Simulation summary

crystal & theory & remark & result \\
\hline
crystal of ZnO grown under hydrogen at 10^0 bar, anion share 1 and a temperature of 1300 °C, with lithium doping of 10^18.3 per cm³ & VASP (PBEsol) & hydrogen from H2 or its compound with the anion, whichever gives it the lower chemical potential & electronic chemical potential μ$_{e}$ at T = 300 K 0.162 eV; acceptor level E$_{A}$ 0.234 eV; log10 of the number of compensating elementary charges per cm³ 12.85; base-10 logarithm of the equilibrium solubility in cm⁻³ 21.48; dopant chemical potential relative to saturation -1.53 eV \\
cubic GaN, doped with 10^16.2 cm⁻³ Mg and 10^16.4 cm⁻³ O, grown at 1020 °C with anion share 1 and 10^−2 bar of hydrogen, annealed at 975 °C & our DFT code (r2SCAN) & hydrogen from H2 or its compound with the anion, whichever gives it the lower chemical potential & electronic chemical potential μ$_{e}$ at T = 300 K 1.78 eV; acceptor level E$_{A}$ 0.127 eV \\
GeO$_{2}$ (dopant: Ga, doping density: 10^15/cm³, growth: 1300 °C at anion share 1) & our DFT code (r2SCAN) & - & electronic chemical potential μ$_{e}$ at T = 300 K 0.275 eV; base-10 logarithm of the equilibrium solubility in cm⁻³ 20.78 \\